Computed values

crystal & space group & system & theory & resistivity from phonons at 300 K (in the basal plane) [μΩ cm] & resistivity from phonons at 300 K (along c) [μΩ cm] & electron-phonon coupling constant λ & electrons' mean free path at 300 K [nm] & measured \\
\hline
TaV2 Laves phase & Fd-3m, cubic & biaxial ε∥ = +3%, (001) plane & GGA-PBEsol & 87.75 & 73.64 & 0.738 & 1.897 & - \\
fluorite-type nickel disilicide & - & uniaxial strain ∥ [001]: -2.25%, transverse dimensions constant & r²SCAN & 10.96 & 11.86 & 0.258 & 14.74 & unstrained NiSi2 (Fm-3m): resistivity = 50 μΩ cm (approximate), resistivity = 50 μΩ cm \\